Simulation summary

Q: What does r2SCAN give for Nb2V3Fe (P63/mmc)?
A: The mean spins by Hirshfeld partitioning (Fe) is 1.66 μB.

Q: What does HSE06 + SOC give for AgCu₂Se₄V (P4̄2m)?
A: The intrinsic σ/τ along the a axis at 900 K is 0.00067 ×10¹⁸ per Ω m s and the ratio of c-axis electrical conductivity to relaxation time at 900 K without doping is 0.0010 ×10¹⁸ per Ω m s.

Task: estimate the r2SCAN + SOC result for Fe₂NbPd (P4/mmm).
Answer: orbital contribution to the Fe magnetic moment with spins oriented along the c axis 0.055 μ_B and orbital moment per Fe atom (M ∥ a) 0.048 μ_B

Task: estimate the r2SCAN+rVV10 result for Pnma Ca2Si(001) on P42/nmc HfO2(001).
Answer: interface dipole barrier -1.49 eV

Q: What does HSE06 give for the point defect Auᵢ in O-La-Al glass (20 at.% La and 20 at.% Al, balance O) (site average) (remark: this method missed its lab check; a learned potential made the glass; only 3 of 6 sites gave a value; often inside a band)?
A: The vertical charge transition level above the VBM, charge +2 to +3 is -0.46 eV and the vertical charge transition level below the CBM, charge +2 to +3 is 5.66 eV.

Q: What does r2SCAN+rVV10 with HSE06 band edges give for a cubic InSb (100)/β-BiF₃ (010) stack (remark: this method missed its lab check)?
A: The ΔEc (InSb relative to BiF₃) is -0.89 eV.

Q: What does r2SCAN + SOC give for CoFe₃ (R3̄m)?
A: The orbital contribution to the Fe magnetic moment with spins oriented along the c axis is 0.049 μ_B and the orbital moment per Fe atom (M ∥ a) is 0.050 μ_B.

Task: estimate the r2SCAN result for GaAl2N3 (Cm) (remark: signs depend on the cell's orientation).
Answer: r51 -0.84 pm/V, r11 0.82 pm/V, r13 -0.73 pm/V, r21 -0.58 pm/V, r33 0.41 pm/V and r62 -0.39 pm/V

Task: estimate the r2SCAN+rVV10 result for ClCu₂H₃O₃ (P2₁/m) (300 K).
Answer: median vg (heat carriers, lowest-κ direction) 1.7 km s⁻¹ and median lifetime of heat-carrying phonons along the direction of lowest thermal conductivity 14 ps

Task: estimate the r2SCAN result for Ir₄SnZn₂Zr (P4/mmm).
Answer: iridium electric field gradient (Vzz) 15.2 ×10²¹ V/m² and asymmetry parameter of the electric field gradient at Ir 0.11

Q: What does r2SCAN + SOC give for C₂MnRuY (I4̄m2)?
A: The orbital contribution to the Mn magnetic moment with spins oriented along the c axis is 0.028 μ_B, the orbital moment per Y atom (M ∥ a) is -0.005 μ_B and the orbital moment per Mn atom (M ∥ a) is 0.029 μ_B.

Q: What does r2SCAN+rVV10 give for Ba8PtS3I4 (R-3m)?
A: The intraband plasma frequency is 1.26 eV, the root-mean-square Fermi velocity is 2.26 ×10⁵ m/s, the resistivity–mean free path product (ρλ) is 77.7 ×10⁻¹⁶ Ω m², the minimum plasma frequency is 0.78 eV, the largest principal plasma frequency is 1.44 eV and the electrical resistivity times electron mean free path (ρ·λ) for transport along the best axis is 60.1 ×10⁻¹⁶ Ω m².

Task: estimate the r2SCAN with HSE06 band edges result for the point defect Nb_Zr in Ag₂F₂O₆Se₂Zr (Cmce) (μi fixed by the host's decomposition phases) (remark: further charges may be stable).
Answer: energy of formation for net charge +1 with the electron chemical potential at the VBM -0.62 eV, energy of formation for net charge 0 with the electron chemical potential at the VBM 1.70 eV and energy of formation for net charge -1 with the electron chemical potential at the VBM 3.99 eV

Task: estimate the r2SCAN result for Au₂Ge₄Y₃ (C2/m).
Answer: gold electric field gradient (Vzz) 20.8 ×10²¹ V/m², asymmetry parameter of the electric field gradient at Au 0.11, unsigned quadrupole coupling constant (QCC) of Au 275 MHz and max. NQR freq. (Au) 138 MHz

Task: estimate the r2SCAN+U result for AsCaMn₂O₄ (C2).
Answer: number of electrons in occupied 3d states per Mn atom 5.2, centroid of the occupied Mn 3d PDOS (E_VBM = 0) -3.58 eV, number of electrons in occupied 4s states per As atom 1.5, centroid of the occupied As 4s PDOS (E_VBM = 0) -9.46 eV, number of electrons in occupied 4p states per As atom 2.3 and centroid of the occupied As 4p PDOS (E_VBM = 0) -4.82 eV

Task: estimate the r2SCAN result for AuGe₂LaZn (I4̄m2).
Answer: unsigned quadrupole coupling constant (QCC) of Au 121 MHz and max. NQR freq. (Au) 60.7 MHz

Task: estimate the r2SCAN + SOC result for Co₂IrRhSe₈ (P2/m).
Answer: Rh orbital moment for magnetization along the b axis 0.013 μ_B, Ir orbital moment for magnetization along the b axis 0.008 μ_B, Co orbital moment for magnetization along [−0.26 0 1] 0.074 μ_B, Rh orbital moment for magnetization along [−0.26 0 1] 0.012 μ_B and Ir orbital moment for magnetization along [−0.26 0 1] 0.018 μ_B

Task: estimate the r2SCAN result for Ba₃O₉YZr₂ (P3̄m1).
Answer: Curie temperature 66 K, spin-wave stiffness 533 meV Å² and exchange stiffness A 0.89 pJ/m

Task: estimate the r2SCAN shifted to the HSE06 gap result for ClN₂Sr₂ (C2/c).
Answer: direct absorption coefficient at 589 nm 29 per μm

Q: What does revPBE+D3 give for rock-salt ILi?
A: The highest Γ-point phonon frequency including LO-TO splitting is 306 cm^-1 and the zone-centre longitudinal optic mode frequency is 306 cm^-1.

Q: What does HSE06 give for rhombohedral Bi₂Se₃ (R3̄m)?
A: The calculated bandgap is 1.22 eV.
When it is measured, the band gap is 0.29 eV.

Q: What does r2SCAN + SOC give for Ti3MnFe4 (P4/mmm)?
A: The MAE per unit volume is 0.92 MJ/m³, the MCA energy is 0.12 meV per magnetic atom, the magnetocrystalline anisotropy field μ₀H_A is 2.6 T, the magnetic hardness parameter κ is 1.23 and the upper limit of the energy product is 151 kJ/m³.

Task: estimate the r2SCAN result for HfTiMnFe (P4mm).
Answer: universal anisotropy index (5G_V/GR + KV/KR − 6) 0.70

Task: estimate the r2SCAN result for KOs2O6 (Fd-3m).
Answer: unsigned quadrupole coupling constant (QCC) of Os 153 MHz and max. NQR freq. (Os) 77.2 MHz

Task: estimate the HSE06 + SOC result for the InₓAl₁₋ₓN (x = 0.3125)/AlₓGa₁₋ₓN (x = 0.375) interface on ZnO(0001) (remark: the electron barrier from the first layer into the second missed its lab check).
Answer: calculated band gap of In₀.₃₁₂₅Al₀.₆₈₇₅N 3.193 eV

Q: What does r2SCAN give for LaS on Si(111)?
A: The interfacial energy per unit area (γ_int) is 0.86 J/m2.

Q: What does r2SCAN+rVV10 give for Ag₂CdGeSe₂Te₂ (Fmm2)?
A: The √⟨u_a²⟩ of Se at 298 K is 0.128 Å, the root-mean-square displacement of selenium atoms along b at 298 K is 0.168 Å and the rms displacement of Se along c at 298 K is 0.141 Å.

Task: estimate the r2SCAN result for Al₂InSr₅ (I4/mcm).
Answer: indium electric field gradient (Vzz) 0.53 ×10²¹ V/m², asymmetry parameter of the electric field gradient at In 0.00, unsigned quadrupole coupling constant (QCC) of In 9.91 MHz and max. NQR freq. (In) 1.65 MHz

Task: estimate the r2SCAN + SOC result for Al₂Cu₄MnSc (P4/mmm).
Answer: orbital contribution to the Mn magnetic moment with spins oriented along the c axis 0.006 μ_B and orbital moment per Mn atom (M ∥ a) 0.006 μ_B

Q: What does r2SCAN + SOC give for Fe14ZnGe (Cmmm)?
A: The MAE per unit volume is 0.098 MJ/m³, the MCA energy is 0.0083 meV per magnetic atom, the magnetocrystalline anisotropy field μ₀H_A is 0.11 T, the magnetic hardness parameter κ is 0.16 and the upper limit of the energy product is 186 kJ/m³.

Task: estimate the r2SCAN + SOC result for MnSiY (P4/nmm).
Answer: MAE per unit volume 0.28 MJ/m³ and MCA energy 0.10 meV per magnetic atom

Task: estimate the HSE06 result for the point defect Te_Al in AlBaGaTe₄ (P4/nbm).
Answer: donor level (+/0) above Ev 1.00 eV, donor level (+/0) below Ec 0.66 eV, acceptor level (0/-) above Ev 1.30 eV and acceptor level (0/-) below Ec 0.37 eV